Computed values

formula, system, method, remark, site-averaged initial-state O 1s CLBE shift relative to the same sites without the defect [eV]
amorphous In-Ga oxide (In:Ga = 2:1), "10 O atoms (those within 4 Å of the defect) at interstitial H (charge -1; as H on metal; nearest metals Ga at 1.6 Å, In at 2.1 Å, Ga at 3.0 Å, Ga at 3.1 Å and Ga at 3.4 Å)", r2SCAN, "not checked against measurements; a learned potential made the glass; usually not the lowest form at this charge; without the cell's charged background, about 0.2 eV higher per unit of positive charge", -0.08
amorphous indium gallium oxide with an atomic In:Ga ratio of 1:2, "12 O atoms (those within 4 Å of the defect) at an O vacancy (charge 0; the missing O was bonded to 1 In and 3 Ga; nearest metals Ga at 1.6 Å, Ga at 1.7 Å, Ga at 2.3 Å, In at 2.7 Å and Ga at 3.2 Å)", r2SCAN, not checked against measurements; a learned potential made the glass, -0.01